First-principles data

Q: What does HSE06 on r2SCAN geometries give for a Zn atom (neighbours O at 1.97, 2.03, 2.07, 2.13 and 2.14 Å; nearest metal Ga at 2.79 Å; 3.32 Å from the defect) at interstitial H (charge 0; as H on metal; nearest metals Zn at 1.8 Å, Zn at 2.4 Å, Ga at 2.7 Å, Ga at 2.8 Å and In at 3.3 Å) in amorphous indium gallium zinc oxide with an atomic ratio of In:Ga:Zn = 1:3:6 (remark: a learned potential made the glass; the structure isn't a minimum in HSE06; the isotropic part lacks core polarization; this form is never the stable one in HSE06)?
A: The A<sub>iso</sub>(⁶⁷Zn) is -2.9 MHz, the smallest-magnitude ⁶⁷Zn A-tensor principal component is -2.7 MHz, the ⁶⁷Zn HFC tensor principal value of intermediate magnitude is -2.9 MHz and the ⁶⁷Zn hyperfine coupling A<sub>zz</sub> (largest-magnitude principal value) is -3.1 MHz.

Task: estimate the LAK on r2SCAN geometries result for a Zn atom (neighbours O at 1.96, 2.02, 2.08 and 2.10 Å; H at 1.97 Å; nearest metal Ga at 3.26 Å; 1.97 Å from the defect) at interstitial H (charge 0; as H on metal; nearest metals Zn at 1.8 Å, Zn at 2.0 Å, In at 2.3 Å, Ga at 2.7 Å and Ga at 3.1 Å) in amorphous InGaZnO<sub>4</sub> quenched at 270 K/ps (remark: a learned potential made the glass; the isotropic part lacks core polarization; this form is never the stable one in HSE06).
Answer: A<sub>iso</sub>(⁶⁷Zn) -10.2 MHz, smallest-magnitude ⁶⁷Zn A-tensor principal component -2.7 MHz, ⁶⁷Zn HFC tensor principal value of intermediate magnitude -11.9 MHz and ⁶⁷Zn hyperfine coupling A<sub>zz</sub> (largest-magnitude principal value) -16.1 MHz

Q: What does LAK on r2SCAN geometries give for a Zn atom (neighbours O at 2.03, 2.06, 2.08, 2.14 and 2.48 Å; nearest metal Zn at 2.93 Å; 2.38 Å from the defect) at interstitial H (charge 0; as H on metal; nearest metals Zn at 1.8 Å, Zn at 2.4 Å, Zn at 2.4 Å, Zn at 2.7 Å and Zn at 3.1 Å) in amorphous indium gallium zinc oxide with an atomic ratio of In:Ga:Zn = 1:1:2 (remark: a learned potential made the glass; the isotropic part lacks core polarization; this form is never the stable one in HSE06)?
A: The A<sub>iso</sub>(⁶⁷Zn) is -11.1 MHz, the smallest-magnitude ⁶⁷Zn A-tensor principal component is -9.5 MHz, the ⁶⁷Zn HFC tensor principal value of intermediate magnitude is -11.6 MHz and the ⁶⁷Zn hyperfine coupling A<sub>zz</sub> (largest-magnitude principal value) is -12.1 MHz.

Q: What does HSE06 on r2SCAN geometries give for a Zn atom (neighbours O at 1.94, 2.01, 2.05 and 2.11 Å; H at 1.73 Å; nearest metal Zn at 2.84 Å; 1.73 Å from the defect) at interstitial H (charge 0; as H on metal; nearest metals Zn at 1.7 Å, Zn at 1.8 Å, Zn at 3.0 Å, Zn at 3.2 Å and Zn at 3.3 Å) in amorphous Ga-Zn mixed oxide with a molar Ga-to-Zn ratio of 1:5 (remark: a learned potential made the glass; the isotropic part lacks core polarization; this form is never the stable one in HSE06)?
A: The A<sub>iso</sub>(⁶⁷Zn) is -38.1 MHz, the smallest-magnitude ⁶⁷Zn A-tensor principal component is -22.7 MHz, the ⁶⁷Zn HFC tensor principal value of intermediate magnitude is -35.9 MHz and the ⁶⁷Zn hyperfine coupling A<sub>zz</sub> (largest-magnitude principal value) is -55.6 MHz.

Q: What does LAK on r2SCAN geometries give for a Zn atom (neighbours O at 1.89, 1.93, 1.97 and 2.03 Å; nearest metal Zn at 2.96 Å; 5.11 Å from the defect) at an O vacancy holding one H (charge 0; as H on metal; the missing O was bonded to 2 Ga and 1 Zn; nearest metals Ga at 1.9 Å, Ga at 1.9 Å, Zn at 2.0 Å, Ga at 3.6 Å and Ga at 3.6 Å) in amorphous Ga-Zn oxide (Ga:Zn = 1:1) (remark: not checked against measurements; a learned potential made the glass; it may ionize in a larger cell; the isotropic part lacks core polarization; this form is never the stable one in HSE06)?
A: The A<sub>iso</sub>(⁶⁷Zn) is 14.5 MHz, the smallest-magnitude ⁶⁷Zn A-tensor principal component is 13.0 MHz, the ⁶⁷Zn HFC tensor principal value of intermediate magnitude is 13.9 MHz and the ⁶⁷Zn hyperfine coupling A<sub>zz</sub> (largest-magnitude principal value) is 16.7 MHz.

Task: estimate the LAK on r2SCAN geometries result for a Zn atom (neighbours O at 1.92, 1.97 and 1.98 Å; nearest metal Ga at 2.86 Å; 1.73 Å from the defect) at an O vacancy (charge +1; the missing O was bonded to 2 Ga and 2 Zn; nearest metals Zn at 1.7 Å, Ga at 1.8 Å, Ga at 2.2 Å, Zn at 2.9 Å and Ga at 3.6 Å) in amorphous Ga-Zn mixed oxide with a molar Ga-to-Zn ratio of 1:2 (remark: not checked against measurements; a learned potential made the glass; the isotropic part lacks core polarization; this form is never the stable one in HSE06).
Answer: A<sub>iso</sub>(⁶⁷Zn) 107 MHz, smallest-magnitude ⁶⁷Zn A-tensor principal component 96.0 MHz, ⁶⁷Zn HFC tensor principal value of intermediate magnitude 101 MHz and ⁶⁷Zn hyperfine coupling A<sub>zz</sub> (largest-magnitude principal value) 124 MHz

Task: estimate the HSE06 on r2SCAN geometries result for a Zn atom (neighbours O at 1.96, 1.96, 1.98 and 2.10 Å; H at 1.79 Å; nearest metal Zn at 2.96 Å; 1.79 Å from the defect) at interstitial H (charge 0; as H on metal; nearest metals Zn at 1.8 Å, Ga at 1.9 Å, Ga at 2.8 Å, Ga at 2.8 Å and Zn at 3.1 Å) in amorphous indium gallium zinc oxide with an atomic ratio of In:Ga:Zn = 1:3:2 (remark: a learned potential made the glass; the isotropic part lacks core polarization; this form is never the stable one in HSE06).
Answer: A<sub>iso</sub>(⁶⁷Zn) -54.5 MHz, smallest-magnitude ⁶⁷Zn A-tensor principal component -44.9 MHz, ⁶⁷Zn HFC tensor principal value of intermediate magnitude -50.9 MHz and ⁶⁷Zn hyperfine coupling A<sub>zz</sub> (largest-magnitude principal value) -67.7 MHz

Task: estimate the r2SCAN result for a Zn atom (neighbours O at 1.94, 1.94 and 1.98 Å; nearest metal Zn at 2.93 Å; 1.85 Å from the defect) with the most spin in its sphere at an O vacancy (charge +1; the missing O was bonded to 1 In and 3 Zn; nearest metals Zn at 1.9 Å, Zn at 2.0 Å, Zn at 2.4 Å, In at 2.6 Å and Zn at 3.1 Å) in amorphous In-Zn oxide (In:Zn = 1:3) (remark: not checked against measurements; a learned potential made the glass; it may ionize in a larger cell; the isotropic part lacks core polarization; this form is never the stable one in HSE06).
Answer: A<sub>iso</sub>(⁶⁷Zn) 158 MHz, smallest-magnitude ⁶⁷Zn A-tensor principal component 151 MHz, ⁶⁷Zn HFC tensor principal value of intermediate magnitude 153 MHz and ⁶⁷Zn hyperfine coupling A<sub>zz</sub> (largest-magnitude principal value) 169 MHz